First-principles data

crystal & space group & system & functional & result \\
\hline
Mg2CdFeO4 & P4/mmm & at 2.5 GPa & GGA-PBEsol & density of electronic states g(E) within roughly 0.2 eV on either side of the Fermi level 0.392 states/eV per atom; electron spin polarization in an energy window around E$_F$ -71.33 %; highest spin moment of any atom 2.782 Bohr magnetons \\
SrRuO3 & I4/mcm & -2.4% biaxial strain in the (001) plane & GGA-PBE & strain component in the direction normal to (001) 2.135 % \\